Computed values

rVV10 gives trigonal ZrWS3Te [#156] a density of states within about 0.2 eV of the Fermi energy of 0.509 states/eV per atom, a G_VRH of 18.76 GPa, a Hill Young's modulus EH of 48.60 GPa, an elastic stiffness coefficient c11 of 101.4 GPa, an elastic stiffness coefficient c12 of 31.28 GPa and an elastic stiffness coefficient c13 of 16.81 GPa.
PBEsol predicts that Ba2In6BiSb [Amm2] has a ΔEf of -0.36 eV atom⁻¹.